* adsorbed Rh atom on Al/Rh-terminated RhAl(211) (CsCl type), bulk-terminated surface: RPBE + transition-state theory with r2SCAN vibrations (remark: the same calculation in r2SCAN missed its lab check on pure metals' adatoms; this ideal face wouldn't be stable in equilibrium) log10[D_d (cm²/s)] along [01-1] at T = 300 °C -18.5, log10(δD_s / cm³ s⁻¹) at 100 °C along [01-1], stoichiometric crystal -48.5, log10(δD_s / cm³ s⁻¹) at 300 °C along [01-1], stoichiometric crystal -34.4, log10(δD_s / cm³ s⁻¹) at 400 °C along [01-1], stoichiometric crystal -30.5
* F-43m SiGe containing 7.3×10²⁰ cm⁻³ of In_Si defects (3.12% of Si sites), ordered alloy, neutral dopants in a periodic supercell, undoped r2SCAN lattice parameters, without SOC: HSE06 on r2SCAN geometries (remark: this method missed its lab check) calculated doping-induced band gap change between the host-like band edges -0.141 eV